| Formula | Symmetry | Case | Theory | Remark | Result |
|---|---|---|---|---|---|
| 4H-SiC | - | erbium incorporated on the carbon sublattice, erbium shifted off the quasicubic carbon position in the 4H phase, net charge +2, 1 unpaired electron, scattering by free carriers omitted, mean over crystal directions | r²SCAN + T-matrix and Boltzmann transport | this method missed its lab check on dopants that give free carriers; the defect's scattering is probably a little low; leaves out scattering by the defect's spin or reorientation | lattice thermal conductivity at 300 K (1e17 defects/cm³) 420 W/(m K); lattice thermal conductivity at 300 K (1e18 defects/cm³) 373 W/(m K); lattice thermal conductivity at 300 K (1e19 defects/cm³) 237 W/(m K); lattice thermal conductivity at 300 K (1e20 defects/cm³) 86.2 W/(m K) |
| the reaction CoCp(CO)2* → CoCp(CO)* + CO* on Al/Co-terminated CoAl(110) | - | - | rev-vdW-DF2 | this method puts whole depositions too far uphill; the program warned about an electronic state | reaction energy (each species adsorbed separately) -0.75 eV |
| Ti in place of one Si atom 4.6 Å below the Si/Ti-terminated C54-TiSi2(131) surface | - | axes a < b < c | r²SCAN+rVV10 on rescaled rev-vdW-DF2 geometries | the same calculation in rev-vdW-DF2 missed its lab check on pure metals | substitution energy (Ti taken from solid Ti, Si returned to solid Si) 0.83 eV |
| non-crystalline InGaZnO4 with 6.9 surface OH groups per square nanometer | - | reaction O-[C3H9Si]* + HfCl4 → O-HfCl3* + [C3H9Si]Cl at a full inhibitor layer of (dimethylamino)trimethylsilane (bound by SiMe3(NMe2) + H* → SiC3H9* + C2H7N; 3.4 per nm²), less one molecule per cell,, surface cell area 1.16 nm², p = 10 Pa | transition-state theory on ωB97M-V//r²SCAN+rVV10 | not checked against measurements; one patch of a glass that a learned potential made; the slab has a lower form; with estimated vibrations | log10 of the rate constant of the reaction from the adsorbed state in s⁻¹ (250 °C) 2.5 |
| elementary step SiF3* + * → SiF2* + F* on Rh(211) | - | - | r²SCAN+rVV10//rev-vdW-DF2 | not checked against measurements; the slab's lower magnetic state isn't used | reaction energy (each species adsorbed separately) 0.31 eV |
| gas-phase EI fragmentation pathway CHCl + e⁻ → CH + Cl⁺ + 2e⁻ | - | - | ωB97M-V//ωB97X-D3(BJ) | a ground state's spin is unsure | thermochemical threshold energy at 0 K 17.09 eV |
| wurtzite Al0.75Sc0.25N with 2.08% Si on the cation sublattice and 2.08% C on the anion sublattice | - | σ = 0, monodomain, single SQS configuration, Al35Sc12SiCN47 | r²SCAN+rVV10 | - | clamped-ion piezoelectric constant e33 -0.50 C/m²; internal-strain part of the piezoelectric constant e33 2.82 C/m²; clamped-ion elastic constant C33 390 GPa |
| Ir(MeCp)(cod) adsorbed on Ir(111) | - | cod: 1,5-cyclooctadiene | rev-vdW-DF2 | - | zero-point energy change on adsorption -0.1 eV; net Bader charge on the adsorbate 0.36 e; work function change on adsorption (one adsorbate per 1.61 nm²) -1.64 eV; highest harmonic wavenumber of the adsorbate 3131 cm-1 |
| orthorhombic ZrBi | Cmcm | crystal structure from r²SCAN, cell edges a, b, c in order of increasing length | HSE06 + Boltzmann transport with a constant mean free path | not checked against measurements | transverse orbital magnetoresistance Δρ/ρ (averaged over three axes, with field times mean free path at 100 T nm) 1.1 %; transverse orbital magnetoresistance Δρ/ρ (averaged over three axes, with field times mean free path at 1000 T nm) 31 %; longitudinal orbital magnetoresistance Δρ/ρ (averaged over three axes, with field times mean free path at 100 T nm) 0.38 %; longitudinal orbital magnetoresistance Δρ/ρ (averaged over three axes, with field times mean free path at 1000 T nm) 8.2 % |
| bare Ru(0001) surface | - | ordered monolayer of the carboxylic acid C13H23F3O2 (R-COOH → RCOO* + ½ H2, R = 12,12,12-trifluorododecyl), 3.97 × 10¹⁴ molecules/cm², 1 per cell | rev-vdW-DF2 | this kind of calculation missed its lab check; such changes were mostly too negative | change in work function on coating -0.61 eV |
| hexagonal Ti3SiC2 | P63/mmc | vacancy-mediated migration of cobalt, Si-site substitutional–vacancy pair, vacancy also on the Si site | DFT (r2SCAN) | not checked against measurements; the host rearranges differently round the pair and the lone vacancy | solute-vacancy binding energy (positive if they attract) 0.10 eV |
| shorted thin-film capacitor of wurtzite-structured Al0.67Sc0.33N(0001) with Ti-terminated TiC(111) as top and bottom electrodes | - | 8 cation layers thick, ordered alloy with minority cations in zigzag chains, rock-salt TiC strained to match the film, abrupt interfaces, single domain | r²SCAN+rVV10 | not checked against measurements; the electrode is strained by up to 7.1% | out-of-plane strain in the film's middle (relative to the bulk at the same in-plane lattice) -0.1 % |